First-principles data

rev-vdW-DF2 predicts that the reaction CH3C(C)OH* → CH2C(C)OH* + H* on Ir(211) (remark: this method missed its lab check) has an activation energy from the adsorbed reactant of 0.64 eV.
BEEF-vdW on rescaled rev-vdW-DF2 geometries predicts that the IrSi(011) slab with one Zn atom substituted at the Ir site 3.5 Å below its Si-terminated surface (shortest axis b, longest axis c) (remark: the same calculation in rev-vdW-DF2 missed its lab check on pure metals; a whole plane shifted sideways, so it may depend on the slab's size) has a reaction energy ΔE for host + Zn(s) → Zn-substituted host + Ir(s) of 1.07 eV.
ωB97M-V//ωB97X-D3(BJ) predicts that the gas-phase bond fission of RhOBr yielding RhBr + O (remark: not checked against measurements; unsure, as CCSD(T) disagrees) has a bond dissociation energy at 0 K of 3.49 eV.
r²SCAN predicts that a Ga atom (bonded to 4 O; 2.95 Å from the defect) at interstitial H (charge -1; as a hydroxyl; nearest metals Zn at 2.5 Å, Zn at 2.6 Å, Zn at 2.6 Å, In at 2.9 Å and In at 2.9 Å) in amorphous multicomponent oxide with In, Ga and Zn cations in a mole ratio of 5:1:3 (remark: such values missed their lab check; a learned potential made the glass; metals trap two of the electrons, and in HSE06 such forms are almost never as stable as charge +1; includes a lasting rearrangement of the glass) has a ⁷¹Ga quadrupolar coupling constant C_Q of -12.7 MHz and a quadrupolar asymmetry of 0.71.
HSE06 + transition-state theory with r2SCAN prefactors gives an O vacancy in amorphous In-Ga-Zn oxide (In:Ga:Zn = 1:3:2) (168-atom sample no. 8) (remark: a learned potential made the glass; not checked against measurements) a trap-limited defect diffusivity at 100 °C as log10(D in cm²/s), EF at the CBM, trapping in charge state 0 of -22.3, a trap-limited defect diffusivity at 200 °C as log10(D in cm²/s), EF at the CBM, trapping in charge state 0 of -17.8, a trap-limited defect diffusivity at 300 °C as log10(D in cm²/s), EF at the CBM, trapping in charge state 0 of -14.9 and a trap-limited defect diffusivity at 400 °C as log10(D in cm²/s), EF at the CBM, trapping in charge state 0 of -12.9.
rev-vdW-DF2 predicts that a substitutional Sb atom in the top layer of W(100) has a Sb height above the topmost atoms of the clean surface of 0.46 Å, a displacement Δr of Sb from its nominal lattice site of 0.51 Å, a distance from the antimony atom to its nearest tungsten neighbor of 2.96 Å, a q_Bader(Sb) of -0.22 e and a maximal displacement magnitude among host atoms of 0.28 Å.
r2SCAN+rVV10 predicts that the reaction [C4H10O3P]* + Mo(CO)6 → [C4H10O3P]Mo(CO)5* + CO at a full inhibitor layer of butylphosphonic acid (bound by BuPO3H2 → PC4H10O3* + ½ H2; 5.9 per nm²), less one molecule per cell, on Mo (110), bare (A = 1.54 nm² per cell) (remark: not checked against measurements; from a constrained structure, not a true saddle; the reference layer relaxed to a lower form) has an energy of the transition state with respect to the separated reactants of 5.09 eV and an activation barrier from the adsorbed state of 5.53 eV.
rev-vdW-DF2 predicts that C substituting for one Si atom at a depth of 3.1 Å in Si-terminated PtSi(011) (shortest axis b, longest axis c, carbon relaxes out of the lattice site) (remark: this method missed its lab check on pure metals) has a formation energy of substitutional C at the Si site with respect to CH₄(g) − 2 H₂(g) and Si(s) of 5.04 eV and an energy of the impurity at this site relative to the same kind of site 5.1 Å deep (negative means more stable here) of 0.09 eV.
PBE0-D3(BJ) on r2SCAN+rVV10 geometries predicts that the reaction Hf-O + HF → Hf-F + H-O of one molecule with one Hf-O bond in a-Hf₂Si₂O₅N₂ (lowest value found among bonds of this type) (remark: barely checked against measurements; a learned potential made the glass; probably about 0.2 eV too low, to judge by coupled cluster on molecules; the search is unsure in glasses with a metal; the molecule may have easier ways to react; the attacked bond doesn't fully break) has a TS energy (relative to the isolated molecule and bare glass) of -0.63 eV.
transition-state theory on optB88-vdW//r2SCAN+rVV10 gives the reaction [C2H6N]* + HfCl4 → Cl* + [C2H6N]HfCl3* at a full inhibitor layer of (dimethylamino)trimethylsilane (bound by SiMe3(NMe2) → SiC3H9* + C2H6N*; 0.8 per nm²) on clean amorphous HfO₂ (surface cell area 1.19 nm², p = 10 Pa) (remark: not checked against measurements; a higher saddle may lie on the way; an upper limit; one patch of a glass that a learned potential made; with estimated vibrations) a log10 of the reaction probability at 250 °C of 0.0.
PBE0-D3(BJ) gives the gas-phase reaction Ti(C5Me5)(OiPr)3 → Ti(C5Me5)H(OiPr)2 + Me2CO (remark: not checked against measurements) a reaction enthalpy ΔHr at T = 298 K of 186.2 kJ mol⁻¹ and a ΔrS(298 K, 1 bar) of 193 J/(mol K).
DD-RSH-CAM gives Moᵢ in trigonal YOF (remark: a lower state may be missing; this method missed its lab check on levels) a photoluminescence linewidth at 300 K for recombination of a conduction-band electron with the defect in charge state +3 of 0.66 eV.
binary-encounter-Bethe (BEB) theory on Hartree-Fock orbitals with an ωB97M-V threshold gives gaseous GeCl3(NH2) (name: aminotrichlorogermane) (remark: not checked against measurements) a total cross section for ionization by electron impact at 12 eV of 0.114 Å², a total cross section for ionization by electron impact at 15 eV of 1.32 Å², a total cross section for ionization by electron impact at 20 eV of 4.63 Å², a total cross section for ionization by electron impact at 30 eV of 9.31 Å², a total cross section for ionization by electron impact at 50 eV of 13.2 Å² and a total cross section for ionization by electron impact at 70 eV of 14.0 Å².
transition-state theory on ωB97M-V//r2SCAN+rVV10 predicts that butylphosphonic acid adsorbed on AlN(0001) with 0.75 ML NH₂ + 0.25 ML NH₃ on the surface Al atoms (surface cell area 1.00 nm², p = 10 Pa) (remark: not checked against measurements; the polar slab has an unscreened field) has a log₁₀ of the equilibrium fractional surface coverage of the undissociated molecule at 250 °C, reactions excluded of -6.6.
GGA-PBEsol gives orthorhombic CaPdSn (Pnma, No. 62) (r2SCAN cell and atomic positions, with c > a > b) a ballistic-limit conductance per cross-sectional area, current crossing the (111) plane of 0.396 ×10¹⁵ S/m².
r2SCAN+rVV10//rev-vdW-DF2 gives the reaction (CH3)2NNH2* + O* → CH3N(CH2)NH2* + OH* on Ru(0001) (remark: not checked against measurements) an energy change of the surface reaction, each species adsorbed on its own of 0.23 eV.